Calculated properties

(010) Nb1 Ti5 surface (Amm2, #38), 6.5 Å film | r2SCAN | surface energy: 2.0 J/m²
La1 Li2 Te4 Y1 (P2/m, #10), Zn substitutional on Li (ZnLi) (site 2 of 2), 1 in 8 | HSE06 | substitution energy: 2.4 eV
rock-salt InP (Fm-3m), Ir substituting for In, 6.25% Ir | r2SCAN | density of states within about 0.4 eV of the Fermi level: 0.408 states/eV per atom
Nb2CN (P63/mmc), B substituting for C, 1 in 8 | PBEsol+DMFT | largest lasting moment of a d shell in the paramagnet: 0.077 μB | largest instantaneous moment of a d shell: 1.645 μB
(001) Al1 Au2 Pd2 surface (I4/mmm, #139), 9.0 Å film | r2SCAN | work function: 5.0 eV
Fe2Zn2OTe3 (P2221) | PBEsol | lattice constant a: 5.314 Å | lattice constant b: 11.92 Å | lattice constant c: 5.330 Å
Ba2PtGa (R3m), (11-20) surface, 4.5 Å film | r2SCAN+D3(BJ)-ATM | work function: 2.3 eV
Y2Pt3AuAl4 (P-4m2), neutral Au-on-Y antisite, 30-atom cell, from the pure elements | PET-MAD-S 1.6 (machine-learned potential) | defect formation energy: 3.4 eV
Co5 Ni5 Y2 (Pmmm, #47), Pt substitutional on Co (PtCo) (next to 3 Co and 5 Ni), 1 in 10 | HSE06 (remark: doubtful: the cells may be in different spin or electronic states, so their differences needn't come from the stated change) | density of states within about 0.4 eV of the Fermi level: 0.333 states/eV per atom | spin polarisation near the Fermi level: -21.26 % | net spin moment of the cell: 21.05 μB | largest spin moment on one atom: 2.188 μB
AgAu3Sn (C2/c), (110) surface, 9.1 Å film | r2SCAN | work function: 4.6 eV
Ni3In4 (C2/m) | PBEsol | density of states within about 0.2 eV of the Fermi level: 0.545 states/eV per atom
ZrNbRuC (P-6m2), (11-20) surface, 7.8 Å film | EV93 | density of states within about 0.2 eV of the Fermi level: 0.554 states/eV per atom
Cd2 Hg1 Mg1 Te6 Zn2 (Cm, #8) | GW (G₀W₀@HSE06) | calculated band gap: 1.9 eV
(10-11) Pd2 Sn1 Ti2 surface (R-3m, #166), 3.7 Å film | PBEsol | surface energy: 1.8 J/m²
S3 Sr4 (R-3m, #166) | PET-MAD-S 1.6 (machine-learned potential) | energy of formation: -2.1 eV per atom
In1 S1 Sb3 Te5 (Cm, #8), 2D slab, 3 layers | HISS (remark: doubtful) | ionization potential: 5.5 eV
Ni1 Sb1 Te1 (P213, #198) | PBEsol | bulk modulus: 96 GPa
Al1 In1 N6 Sc4 (P2/m, #10), Ga substitutional on Al (GaAl), 1 in 4 | r2SCAN | substitution energy: 2.1 eV
La4Br5Cl (C2/m), (010) surface, 6.0 Å film | WC | density of states within about 0.2 eV of the Fermi level: 0.745 states/eV per atom
M-YTaO4 (C2/c, #15), As substitutional on O (AsO) (3-fold site), 1 in 16 | HSE06 (remark: doubtful: differences from other cells or methods may come from unequal k-meshes, smearings or other settings) | largest spin moment on one atom: 0.317 μB
(100) Ir1 La3 surface (Pnma, #62), 11.0 Å film | PBEsol | density of states within about 0.2 eV of the Fermi level: 1.323 states/eV per atom
Au3 Mg8 Sn2 (Cmmm, #65) | HSE06 | calculated band gap: 0.0 eV
Cr1 Mo1 N4 W2 (P-62m, #189) | vdW-DF2 (remark: doubtful: it includes the strain energy of another functional's geometry) | energy of formation: -0.1 eV per atom
Al4 Au1 Ni1 Sr2 (Pm, #6) | MACE-MPA-0 (machine-learned potential) | volume: 22 Å³ per atom